Computed values

crystal, space group, functional, result
V₃Ta₂B₂, C2/m, r2SCAN, interband ε2 at 0.5 eV 57; interband ε2 at 0.75 eV 31; interband ε2 at 1 eV 29; interband ε2 at 1.25 eV 30; interband ε2 at 1.5 eV 26; interband ε2 at 2 eV 23
ordered Y₃PSe₁.₅S₀.₅, C2/m, r2SCAN, interband ε2 at 3 eV 3.4; interband ε2 at 5 eV 7.6
Ti₃GeC, Cmcm, r2SCAN, interband ε2 at 0.5 eV 39; interband ε2 at 0.75 eV 20; interband ε2 at 1 eV 19; interband ε2 at 1.25 eV 21; interband ε2 at 1.5 eV 20; interband ε2 at 2 eV 16
CaMg9Au2, I41/amd, r2SCAN, interband ε2 at 0.5 eV 121; interband ε2 at 0.75 eV 73; interband ε2 at 1 eV 61; interband ε2 at 1.25 eV 39; interband ε2 at 1.5 eV 28; interband ε2 at 2 eV 13
Mg2Ag6Al, P42/mnm, r2SCAN, interband ε2 at 0.5 eV 93; interband ε2 at 0.75 eV 60; interband ε2 at 1 eV 53; interband ε2 at 1.25 eV 26; interband ε2 at 1.5 eV 15; interband ε2 at 2 eV 10
InNi₃Ge₂, P6/mmm, r2SCAN, interband ε2 at 3 eV 8.9; interband ε2 at 5 eV 14
Cu8Au2Si, C2/m, r2SCAN, interband ε2 at 0.5 eV 121; interband ε2 at 0.75 eV 56; interband ε2 at 1 eV 31; interband ε2 at 1.25 eV 16; interband ε2 at 1.5 eV 9.7; interband ε2 at 2 eV 8.0
AlMoTi₂, P4/mmm, r2SCAN, interband ε2 at 0.5 eV 45; interband ε2 at 0.75 eV 33; interband ε2 at 1 eV 27; interband ε2 at 1.25 eV 26; interband ε2 at 1.5 eV 28; interband ε2 at 2 eV 29
Zr2PtGa, P21/m, r2SCAN, interband ε2 at 0.5 eV 68; interband ε2 at 0.75 eV 50; interband ε2 at 1 eV 33; interband ε2 at 1.25 eV 24; interband ε2 at 1.5 eV 23; interband ε2 at 2 eV 18
AgBa₂Ge, P2₁/m, r2SCAN, interband ε2 at 3 eV 7.8; interband ε2 at 5 eV 4.7
InRh₂Y, P4/mmm, r2SCAN, interband ε2 at 0.5 eV 55; interband ε2 at 0.75 eV 41; interband ε2 at 1 eV 32; interband ε2 at 1.25 eV 26; interband ε2 at 1.5 eV 24; interband ε2 at 2 eV 14
Au₃Pd, I4/mmm, r2SCAN, interband ε2 at 0.5 eV 11; interband ε2 at 0.75 eV 15; interband ε2 at 1 eV 13; interband ε2 at 1.25 eV 16; interband ε2 at 1.5 eV 15; interband ε2 at 2 eV 13
Al₁₀Ir₂Y, Cmcm, r2SCAN, interband ε2 at 3 eV 20; interband ε2 at 5 eV 9.7
Lu₄AsS₃, I4/mmm, r2SCAN, interband ε2 at 3 eV 2.6; interband ε2 at 5 eV 4.8
InMgCa, P-62m, r2SCAN, interband ε2 at 0.5 eV 24; interband ε2 at 0.75 eV 9.8; interband ε2 at 1 eV 30; interband ε2 at 1.25 eV 56; interband ε2 at 1.5 eV 43; interband ε2 at 2 eV 19
AgAuZn5, Imma, r2SCAN, interband ε2 at 0.5 eV 49; interband ε2 at 0.75 eV 36; interband ε2 at 1 eV 29; interband ε2 at 1.25 eV 24; interband ε2 at 1.5 eV 27; interband ε2 at 2 eV 27
LaNiPdP2, P4/nmm, r2SCAN, interband ε2 at 3 eV 12; interband ε2 at 5 eV 9.5
Au₂AgY₄, R-3m, r2SCAN, interband ε2 at 3 eV 5.3; interband ε2 at 5 eV 6.3
PtPdTe₃, R-3m, r2SCAN+rVV10, interband ε2 at 0.5 eV 57; interband ε2 at 0.75 eV 66; interband ε2 at 1 eV 63; interband ε2 at 1.25 eV 44; interband ε2 at 1.5 eV 33; interband ε2 at 2 eV 23
ScTa2Ir9, P4/mmm, r2SCAN, interband ε2 at 0.5 eV 39; interband ε2 at 0.75 eV 28; interband ε2 at 1 eV 28; interband ε2 at 1.25 eV 39; interband ε2 at 1.5 eV 25; interband ε2 at 2 eV 22
Sc₄C₂BiAs, P-6m2, r2SCAN, interband ε2 at 0.5 eV 8.5; interband ε2 at 0.75 eV 12; interband ε2 at 1 eV 15; interband ε2 at 1.25 eV 11; interband ε2 at 1.5 eV 8.3; interband ε2 at 2 eV 14
IrRuNi, Imm2, r2SCAN, interband ε2 at 0.5 eV 149; interband ε2 at 0.75 eV 115; interband ε2 at 1 eV 104; interband ε2 at 1.25 eV 79; interband ε2 at 1.5 eV 67; interband ε2 at 2 eV 44
chrome carbide, Pnma, r2SCAN, interband ε2 at 0.5 eV 43; interband ε2 at 0.75 eV 43; interband ε2 at 1 eV 38; interband ε2 at 1.25 eV 39; interband ε2 at 1.5 eV 34; interband ε2 at 2 eV 30
Al₈TaHf₃, R3m, r2SCAN, interband ε2 at 0.5 eV 60; interband ε2 at 0.75 eV 41; interband ε2 at 1 eV 34; interband ε2 at 1.25 eV 28; interband ε2 at 1.5 eV 26; interband ε2 at 2 eV 29
AlPdZr₆, I4/mmm, r2SCAN, interband ε2 at 0.5 eV 91; interband ε2 at 0.75 eV 59; interband ε2 at 1 eV 50; interband ε2 at 1.25 eV 39; interband ε2 at 1.5 eV 31; interband ε2 at 2 eV 23
CuNiY, P-6m2, r2SCAN, interband ε2 at 0.5 eV 44; interband ε2 at 0.75 eV 52; interband ε2 at 1 eV 29; interband ε2 at 1.25 eV 28; interband ε2 at 1.5 eV 26; interband ε2 at 2 eV 20
Al₅Ru₆Si, Cmmm, r2SCAN, interband ε2 at 0.5 eV 22; interband ε2 at 0.75 eV 6.4; interband ε2 at 1 eV 3.3; interband ε2 at 1.25 eV 2.1; interband ε2 at 1.5 eV 1.5; interband ε2 at 2 eV 2.5
Al₂EuGe₂, P-3m1, r2SCAN, interband ε2 at 0.5 eV 12; interband ε2 at 0.75 eV 8.5; interband ε2 at 1 eV 9.4; interband ε2 at 1.25 eV 5.7; interband ε2 at 1.5 eV 8.7; interband ε2 at 2 eV 11
SrCa2Pd2, P4/mbm, r2SCAN, interband ε2 at 0.5 eV 62; interband ε2 at 0.75 eV 32; interband ε2 at 1 eV 36; interband ε2 at 1.25 eV 36; interband ε2 at 1.5 eV 22; interband ε2 at 2 eV 10
Pd₂Mg₃La, C2/m, r2SCAN, interband ε2 at 3 eV 6.9; interband ε2 at 5 eV 4.2
Zr₄SrSe₈, R-3m, r2SCAN+rVV10, interband ε2 at 0.5 eV 2.8; interband ε2 at 0.75 eV 0.46; interband ε2 at 1 eV 0.13; interband ε2 at 1.25 eV 0.06; interband ε2 at 1.5 eV 0.10; interband ε2 at 2 eV 5.6
CuNiLa, C2/m, r2SCAN, interband ε2 at 0.5 eV 74; interband ε2 at 0.75 eV 49; interband ε2 at 1 eV 31; interband ε2 at 1.25 eV 28; interband ε2 at 1.5 eV 23; interband ε2 at 2 eV 20